First-principles data

At the DFT-HSE06 level, HfP$_2$Sc$_2$ (P4/mbm) shows a mean density of states in a window of roughly ±0.2 eV centred on E$_F$ of 0.607 states/eV per atom.

At the r2SCAN+D3(BJ) level, BiN$_2$Sc$_4$Sn(11$\bar{2}$0) (P$\bar{6}$m2) (6.6 Å thick film) shows a mean density of states in a window of roughly ±0.2 eV centred on E$_F$ of 0.675 states/eV per atom.